DFT results

We ran r2SCAN on AgTiF₆ (space group C2) (remark: the magnetic order is undecided) and found that its magnetic moment is 0.12 μB/atom.